At the transition-state theory on rev-vdW-DF2//r²SCAN+rVV10 (no better than guessing on published processes) level, the initial uptake of bis(cyclopentadienyl)dihydridomolybdenum after the inhibitor acetic acid (100 Pa; a layer with a one-molecule gap in each cell wherever it stays) on bare TiN(100) against amorphous Al₂O₃ terminated by 7.2 OH per nm² (precursor at 10 Pa) (remark: this method missed its lab check on sticking probabilities; first steps on ideal surfaces, not a film's selectivity; one patch of a glass that a learned potential made; the limits are for a further step that takes 1 s or no time; the slab has a lower form; this approach missed its lab check on selectivity; uptake on Al2O3 is rough; uptake on TiN(100) is rough) shows a lower-bound log₁₀ uptake-rate ratio, TiN(100)/Al₂O₃, at 150 °C of -15.2, a lower-bound log₁₀ uptake-rate ratio, TiN(100)/Al₂O₃, at 250 °C of -14.7, a lower-bound log₁₀ uptake-rate ratio, TiN(100)/Al₂O₃, at 350 °C of -14.5, an upper-bound log10 uptake-rate ratio TiN(100)/Al₂O₃ at 150 °C of -3.6, an upper-bound log10 uptake-rate ratio TiN(100)/Al₂O₃ at 250 °C of -0.4 and an upper-bound log10 uptake-rate ratio TiN(100)/Al₂O₃ at 350 °C of 1.8.